Simulation summary

Cr4Mn5 [I4/mmm, No. 139]
functional: r²SCAN
plasma frequency: 3.97 eV
rms Fermi velocity: 3.52 ×10⁵ m/s
resistivity times mean free path: 11.6 ×10⁻¹⁶ Ω m²
lowest plasma frequency: 3.68 eV
highest plasma frequency: 4.11 eV
resistivity times mean free path along best axis: 10.4 ×10⁻¹⁶ Ω m²

Mn4Co3Ru [Pmmm, No. 47]
functional: r²SCAN
plasma frequency: 3.75 eV
rms Fermi velocity: 2.87 ×10⁵ m/s
resistivity times mean free path: 11.6 ×10⁻¹⁶ Ω m²
lowest plasma frequency: 3.13 eV
highest plasma frequency: 4.05 eV
resistivity times mean free path along best axis: 9.96 ×10⁻¹⁶ Ω m²